[r2SCAN] Heusler ScPd2Al (Fm-3m), neutral Pd vacancy, Pd-rich: energy of formation = 1.51 eV
[r2SCAN] alpha-O2Te, neutral Te vacancy (VTe), Te-rich growth conditions: energy of formation = 5.46 eV